{"formula": "GeInS3", "case": "ultrathin sheet", "xc": "r²SCAN", "IP [eV]": 6.60}
{"formula": "F6FrRu", "sg": "R-3m", "case": "(11-20) surface, 4.1 Å thick", "xc": "r2SCAN+D3(BJ)", "IP [eV]": 8.04}
{"formula": "NbO4Y", "sg": "P2/c", "case": "(010) surface, 16.2 Å thick", "xc": "HSE", "IP [eV]": 8.13}
{"formula": "Cl3KMn", "sg": "P4/mbm", "case": "(100) surface, 10.3 Å thick", "xc": "BEEF-vdW", "remark": "not the ground state", "IP [eV]": 5.80}
{"formula": "Mg2S5Zn3", "sg": "I-4m2", "case": "(100) surface, 7.7 Å thick", "xc": "HSE", "IP [eV]": 6.95}
{"formula": "Br2SeSr2", "sg": "R-3m", "case": "ultrathin sheet, 3 monolayers", "xc": "r²SCAN", "IP [eV]": 7.01}
{"formula": "HoOF", "sg": "R-3m", "case": "(0001) surface, 6.3 Å film", "xc": "HSE", "IP [eV]": 7.28}
{"formula": "HLaS2", "sg": "P21/m", "case": "(010) surface, 13.2 Å thick", "xc": "HSEsol", "IP [eV]": 6.18}
{"formula": "As2Ga5P3", "sg": "Imm2", "case": "(100) surface, 7.8 Å thick", "xc": "GGA-PBEsol", "IP [eV]": 5.19}
{"formula": "CuGdO2", "case": "(11-20) surface slab, around 7 Å in thickness, indices relative to the ordered structure's axes, outermost Gd exchanged for Ga", "xc": "HISS", "IP [eV]": 6.58}
{"formula": "Ag2AlF5", "case": "(010) surface slab, around 14 Å in thickness, indices relative to the ordered structure's axes, outermost F exchanged for H", "xc": "GGA-PBEsol", "IP [eV]": 5.82}
{"formula": "LaO6PtSb", "sg": "P312", "case": "(11-20) surface, 5.3 Å thick", "xc": "r²SCAN", "IP [eV]": 6.41}
{"formula": "CuSO4", "sg": "P21/m", "case": "sheet, 2 layers", "xc": "HISS", "remark": "not the ground state", "IP [eV]": 9.88}
{"formula": "Fr2NbRbTe4", "sg": "I-42m", "case": "(100) surface, 18.4 Å thick", "xc": "HSEsol", "remark": "doubtful: the cells may differ in a second way, such as a distortion that only some of them made, so their differences needn't come from the stated change", "IP [eV]": 5.23}
{"formula": "CdMgTe2", "sg": "R3m", "case": "(11-20) surface, 6.9 Å thick", "xc": "GGA-PBEsol", "IP [eV]": 5.45}
{"formula": "O4OsRb2", "sg": "I-42m", "case": "(101) surface, 5.1 Å thick", "xc": "HSE", "IP [eV]": 4.34}